Ba2Y2AgAuSe2Te4 in Amm2 was studied in r²SCAN, where its V/N equals 30.5 A^3/atom.

Within MS2, LaGa3Al2 in P-3m1, No. 164 is found to have a V/N of 19.8 A^3/atom.

Sc2AsTe in P63/mmc was studied in GGA-PBEsol, where its V/N equals 22.0 A^3/atom.

Within PET-MAD-S 1.6 (machine-learned potential), Mo2SiP in Pmn2_1, No. 31 is found to have a V/N of 14.6 A^3/atom.

Ga2AlPAs2 in Cm, No. 8 was studied in GGA-PBEsol, where its V/N equals 21.9 A^3/atom.

NaTlS2 in P-6m2, No. 187 was studied in PBEsol+D3(BJ), where its V/N equals 24.5 A^3/atom.

Within r²SCAN, Sr2ThS4 in Cmmm, No. 65 is found to have a V/N of 31.3 A^3/atom.

CaLa2Hg3 in P4/mmm, No. 123 was studied in HSEsol, where its V/N equals 28.2 A^3/atom.